First-principles data

crystal & space group & system & method & remark & result \\
\hline
tetragonal Sr$_{2}$Cu$_{2}$MgO$_{2}$Se$_{2}$ & I4/mmm & - & r2SCAN+D3(BJ)-ATM & - & static dielectric constant 14 \\
Zr2NTe & P63/mmc & - & r2SCAN+SOC & - & formation energy -1.3 eV/atom \\
tetragonal ordered In$_{2}$Sb$_{0.5}$P$_{0.5}$Bi & I$\bar{4}$ & - & vdW-DF2 & - & highest zone-centre vibration of the computed cell 237.2 cm⁻¹; energy of mixing from In2SbBi and In2PBi in the I-42d structure 6.132 meV/atom \\
orthorhombic Al$_{2}$Ga$_{2}$P$_{2}$BiSb & Pmm2 & - & LAK & - & formation energy -0.3 eV/atom \\
tetragonal B$_{2}$NP & P$\bar{4}$m2 & at 6 GPa & PET-OMAD-S (machine-learned potential) & - & volume 8 Å³/atom \\
orthorhombic sodium metaborate & Cmc2$_{1}$ & -3% uniaxial strain along [010] & PET-OMat-S+D3(BJ) (machine-learned potential) & doubtful: it relaxed to a cell whose proportions differ from the given one's by over 8% & energy relative to the unstrained cell 1.992 meV/atom; uniaxial stress, positive in tension -1.433 GPa \\
SrSnO3 & Cmcm & - & PBEsol & - & lowest optical phonon at the zone centre (negative if imaginary) 88.56 cm⁻¹; mean electronic relative permittivity 4.372; long-wavelength refractive index (mean over directions) 2.091 \\
tetragonal AgIn$_{3}$P$_{2}$Te$_{2}$ & P$\bar{4}$m2 & - & r2SCAN+D3(BJ) & doubtful: it includes the strain energy of another functional's geometry & formation energy -0.3 eV/atom \\
trigonal discandium carbide & P$\bar{3}$m1 & - & r2SCAN+D3(BJ)-ATM & - & density of states within about 0.2 eV of the Fermi level 0.760 states/eV per atom; mean Fermi velocity 2.197 10⁵ m/s \\
monoclinic NiPdAg$_{2}$O$_{4}$ & P2/m & +2% biaxial strain in the (001) plane, other dimensions held & PBEsol & - & energy relative to the unstrained cell 9.368 meV/atom; mean in-plane stress, positive in tension 5.811 GPa \\
CaAuP & P63/mmc & - & r²SCAN & - & formation energy -1.0 eV/atom \\
tetragonal HfScInAl & I4/mmm & - & PET-OMat-S (machine-learned potential) & - & lowest optical phonon at the zone centre (negative if imaginary) 90.51 cm⁻¹ \\
monoclinic La$_{3}$LuN$_{2}$Se$_{2}$F$_{2}$ & Cm & - & PBEsol & - & volume 21 Å³/atom \\
Hg2Zn3CdSe6 & P1 & - & PBEsol & - & calculated band gap 0.2 eV \\
MgHf2Ir3 & P4/mmm & on the lattice of MgNb2Ir3 & r²SCAN & - & density of states within about 0.2 eV of the Fermi level 0.436 states/eV per atom; Drude plasma energy (mean over directions) 6.336 eV; Drude plasma energy (in the basal plane) 5.954 eV; Drude plasma energy (along c) 7.038 eV; resistivity times mean free path, ρλ (mean over directions) 9.822 10⁻¹⁶ Ω m²; resistivity times mean free path, ρλ (in the basal plane) 10.65 10⁻¹⁶ Ω m² \\
cubic Ta$_{2}$WTi & Fm$\bar{3}$m & - & LDA & - & lowest optical phonon at the zone centre (negative if imaginary) 127.3 cm⁻¹ \\